Computed values

RPBE on rescaled rev-vdW-DF2 geometries predicts that O in place of one Al atom 2.2 Å below the Al/Rh-terminated RhAl(110) surface (O relaxes off the site) (remark: the same calculation in rev-vdW-DF2 missed its lab check on pure metals; metastable, as the impurity lies over 1 eV lower away from the site) has a substitutional formation energy E_f (μ_O from gaseous H2O minus H2, μ_Al from bulk solid Al) of 5.83 eV and a segregation energy ΔE_seg referenced to a like site 4.3 Å beneath the surface (negative values favour this site) of 0.32 eV.

LC-ωPBE-D3(BJ)/SMD//B3LYP-D4 gives Si–Si bond cleavage by HF in water at the (100)-like SiHF-Si edge site of the H-terminated Si10 cage cluster (microsolvated by 3 extra waters, 1 mol/L etchant, associative route) (remark: this method missed its lab check; in ωB97M-V/SMD it lies below a neighboring minimum, so is no barrier from that side) a Gibbs free energy of the first transition state (Si-F bond formation and H transfer) relative to the separated reactants at 25 °C of 28.0 kJ/mol and a ΔG‡ for H transfer via TS3 measured from the separated reactants at 25 °C of 76.8 kJ/mol.

ωB97X-D3(BJ) predicts that gaseous Mo(NH2)4⁻ (doublet, anion of: tetraamidomolybdenum) (remark: a ground state's spin is unsure) has a Hirshfeld partial charge on molybdenum of 0.29 e, a stockholder (Hirshfeld) charge on each amido group of -0.32 e, a Hirshfeld N_α − N_β for the Mo atom of 0.86 and a Hirshfeld spin population on each NH2 ligand of 0.04.

r2SCAN+rVV10 gives WSe2 (P63/mmc) (2H polytype, in tension along [0001], other stresses relaxed) a [2-1-10] lateral strain at a longitudinal tensile strain of 1% of 0.0 %, a [2-1-10] lateral strain at a longitudinal tensile strain of 2.5% of -0.1 %, a [2-1-10] lateral strain at a longitudinal tensile strain of 5% of -0.1 %, a [2-1-10] lateral strain at a longitudinal tensile strain of 7.5% of -0.2 %, a [2-1-10] lateral strain at a longitudinal tensile strain of 8.8% of -0.2 % and a [2-1-10] lateral strain at a longitudinal tensile strain of 9.4% of -0.2 %.

r²SCAN predicts that an O atom (bonded to 3 In and 1 Ga; 3.33 Å from the defect) at an O vacancy (charge +2; the missing O was bonded to 2 In and 1 Zn; nearest metals In at 2.1 Å, In at 2.4 Å, Zn at 2.7 Å, Ga at 3.1 Å and Zn at 3.4 Å) in amorphous indium gallium zinc oxide with an atomic ratio of In:Ga:Zn = 2:1:2 (remark: such values missed their lab check; a learned potential made the glass) has a NQCC C_Q for ¹⁷O of -1.33 MHz and a quadrupolar asymmetry parameter η_Q of 0.51.

r²SCAN predicts that titanium disilicide (Fddd) (C54 cell with b < a < c, [100] tension with full relaxation of lateral and shear stresses) has a minimum Ti–Si distance at maximum stress among atoms that are neighbors in the unstrained crystal of 2.58 Å, a d_max(Ti–Si) at peak stress over pairs that are neighbors at zero strain of 3.16 Å, a smallest silicon–silicon separation at maximum stress between atoms that were neighbours at zero strain of 2.49 Å and a longest Si–Si bond length at peak stress (bonds as defined in the unstrained crystal) of 2.94 Å.

ωB97M(2) with measured sublimation enthalpies and rev-vdW-DF2's formation energy of the solid gives the reaction Co(EtCp)2(g) + AlI3(g) + 5 H2(g) → CoAl(s) + 7 C2H4(g) + 3/2 I2(g) (remark: the same calculation in ωB97M-V missed its lab check) a reaction enthalpy at 298 K of 5.32 eV.

a collision-limit estimate on PBE0-D3(BJ) gives the gas-phase reaction SnMe3(dmae) → SnMe3 + dmae (dmae: 2-dimethylaminoethoxo) (remark: not checked against measurements) a log10(k∞,max/s⁻¹) at 200 °C of -15.5, a log10(k∞,max/s⁻¹) at 300 °C of -9.3 and a log10(k∞,max/s⁻¹) at 400 °C of -4.9.